1. molybdenum silicide MoSi₂, (001)-oriented film, approximately 8 Å thick, with Ge on the outermost Si sites: DFT (PBEsol) work function 4.47 eV
2. hafnium tin sulfide HfSnS₄ (No. 11), 2D sheet, N = 2 layers: r²SCAN+D3(BJ) ionization energy 6.91 eV